DFT results

1. Cl-for-Ti substitution at the (113) twin interface in TiSi2 with the C54 structure, boundary solute density of one atom per 0.72 nm², a, b and c assigned from shortest to longest axis: PBEsol (remark: not checked against measurements; the solute relaxes over 1 Å off that site) solute binding energy at the most stable site relative to a substitutional site in bulk TiSi2, negative if bound -2.83 eV